Calculations on Ge in Si(001) at +4% strain under As at Δμ = −0.08 eV with LDA yield a surface energy of 0.635 J/m², a clearing potential of -0.849 eV, a mean surface stress of 1.96 N/m, a distance to a phase boundary of 0.66 eV and a segregation energy of -0.0365 eV. With LDA, we obtain for P in Ge(001) at +1% strain under Se at Δμ = −0.1 eV a surface energy of 0.548 J/m², a mean surface stress of 1.23 N/m, a distance to a phase boundary of 0.52 eV and a segregation energy of -0.171 eV. With r2SCAN+rVV10, for its lowest face, we obtain for Y2O2ICl (P4mm) a surface energy of 0.16 J/m². With r2SCAN, for its lowest face, we obtain for PbErBiO4 (P42/m) (remark: 4f levels left out) a surface energy of 0.58 J/m² and an ionisation energy of the face of 4.43 eV. Calculations on Ge in the Si(001) surface at a strain of −3% and Br chemical potential Δμ = −0.6 eV with DFT (r2SCAN) yield a surface energy of 1.00 J/m², a clearing potential of -1.01 eV, a mean surface stress of -0.00398 N/m, a distance to a phase boundary of 0.38 eV and a segregation energy of -0.0270 eV. With r2SCAN, for its lowest face, we obtain for trigonal LiY₂CCl₂ (P-3m1) a surface energy of 0.40 J/m² and a work function of 1.76 eV.